Compound & Space group & System & Theory & Remark & Result \\
\hline
C-for-Sn substitution in a freestanding 1T-phase SnS$_2$ monolayer & - & - & r2SCAN+rVV10 & such values missed their lab check & (+2/0) level relative to the valence band maximum 0.37 eV; (+2/0) level's depth below the conduction band minimum 1.58 eV; ε(+2/0) − E$_{vac}$ -6.74 eV \\
zinc-blende SiGe & - & Cu-on-Si substitution, an ordered alloy, charge -2, spin 1/2, about Cs symmetry, nucleus: Cu with 4 Ge at 2.32 to 2.36 Å, part of the defect, 2.36 Å from the atom with the most spin & r2SCAN on HSE06 geometries & transition-metal guests' couplings missed their lab check; the orbital term is left out, and may be large & axial hyperfine parameter b of copper-63 (A∥ = a$_{iso}$ + 2b) 53.1 MHz \\
gas-phase dissociative ionization e⁻ + AsH2Ph → AsHPh⁺ + H + 2 e⁻ & - & - & B2GP-PLYP-D3(BJ)//ωB97X-D3(BJ) & not checked against measurements & E$_{th}$ (thermochemical, 0 K) 10.39 eV \\
amorphous In-Zn-O with In:Zn = 2:1 & - & Zn atom (neighbours O at 2.04, 2.04, 2.06, 2.25 and 2.30 Å; nearest metal In at 3.01 Å; 2.76 Å from the defect) at interstitial H (charge +1; as a hydroxyl; nearest metals Zn at 2.4 Å, In at 2.7 Å, In at 2.7 Å, Zn at 2.8 Å and In at 2.9 Å) & HSE06 ΔSCF on r2SCAN geometries & not checked against measurements; a learned potential made the glass; includes a lasting rearrangement of the glass; without the cell's charged background, about 0.2 eV higher per unit of positive charge & zinc 2p core-level binding energy minus its mean value in the film without defects 0.31 eV \\
2H-WSe2 (P63/mmc) with Nb on 2% of the W sites (3.2×10²⁰ cm⁻³) & - & bulk layered crystal, periodic array of neutral dopants, at the undoped r2SCAN+rVV10 lattice, no spin-orbit coupling & TASK on r2SCAN+rVV10 geometries & not checked against measurements & rms hole–defect scattering matrix element of the dopant multiplied by supercell volume Ω, for q = 1.16 Å⁻¹ at 0.22 eV from the valence band maximum 19 eV Å³ \\
monoclinic HfO2(010) between W(110) electrodes with 5.6 more O per nm² & - & model's 45 W atoms bonded to 14 W in the electrode in a stack & PBEsol on r2SCAN geometries & atoms' shifts narrowly missed their lab check; one small model of the interface & mean W 4f binding energy minus its electrode-interior mean in the initial-state picture -0.02 eV; W 4f ΔBE (initial state, min) vs. the electrode-interior average -0.13 eV; maximum W 4f initial-state CLS with respect to the average line position in the electrode interior 0.06 eV \\
the aqueous cleavage of the Si-O bond of Si(OSiH3)(OH)2-OSiH3 (a cluster model of SiO2) by HF with H3O⁺ & - & 3 further explicit waters, etchant at 1 mol/L, its parts already together, associative path & ωB97M-V/C-PCM//B3LYP-D4 & this method missed its lab check & ΔG‡(25 °C, largest rise from reactants or any earlier minimum) 78.0 kJ mol⁻¹; log10 of the pseudo-first-order Eyring rate constant per bond in s⁻¹ at 25 °C and 1 mol/L preassociated etchant -0.9 \\
amorphous In2O3 & - & In atom (bonded to 4 O; to 5 O without the defect; 2.75 Å from the defect) at an O vacancy holding two H (charge +2; as one H on metal and a hydroxyl; the missing O was bonded to 4 In; nearest metals In at 2.0 Å, In at 2.1 Å, In at 2.7 Å, In at 2.8 Å and In at 3.8 Å) & DFT-r2SCAN & such values missed their lab check, which had only other elements; a learned potential made the glass & ¹¹⁵In NQCC (C_Q) 255 MHz; η$_Q$ 0.89 \\
Σ25 (430)[001] symmetric tilt CSL boundary in FCC iridium & - & - & RPBE & the same calculation in r2SCAN missed its lab check & γ$_{GB}$ 1.631 J m-2 \\
reaction Ru(CH3)Cp(CO)2(g) + 14 O3(g) → Ru(s) + 8 CO2(g) + 4 H2(g) + 14 O2(g) & - & - & r2SCAN+rVV10//rev-vdW-DF2 & this method missed its lab check, putting depositions too far uphill & E$_{elec}$(products) − E$_{elec}$(reactants) -53.25 eV; ΔG$_{rxn}$ (200 °C, each gas at 1 bar) -60.58 eV; ΔG$_{rxn}$ (300 °C, each gas at 1 bar) -62.02 eV; ΔG$_{rxn}$ (400 °C, each gas at 1 bar) -63.44 eV \\
monoclinic HfO2 & P21/c & In on Hf's site next to a vacancy of O, on the O site with 3 Hf neighbours at a mean 2.08 Å, net spin 0 μB at charge +1 and 1 μB at charge 0 & DFT-HSE06 & one charge is never the lowest (negative U); the host also self-traps holes; such values missed their lab check & photoluminescence linewidth at 0 K for recombination of a valence-band hole with the defect in charge state 0 0.51 eV \\
a-InGaZnO$_4$ & - & O atom (bonded to 3 In; 2.58 Å from the defect) at an O vacancy holding one H (charge -1; as H on metal; the missing O was bonded to 1 In, 1 Ga and 1 Zn; nearest metals Ga at 1.4 Å, In at 1.7 Å, Zn at 2.2 Å, Zn at 3.3 Å and In at 3.5 Å) & DFT-r2SCAN & not checked against measurements; a learned potential made the glass; metals trap two of the electrons, and in HSE06 such forms are almost never as stable as charge +1; without the cell's charged background, about 0.2 eV higher per unit of positive charge; with the core hole its sign may differ & initial-state O 1s core-level shift (CLS) from the mean O binding energy in the defect-free film -0.39 eV; O 1s binding energy shift without final-state effects, relative to the same atom in the absence of the defect -0.19 eV \\